With r2SCAN meta-GGA, we obtain for RbCdPO4 in P2_1/m, monoclinic an atomic volume of 15.7 A^3/atom.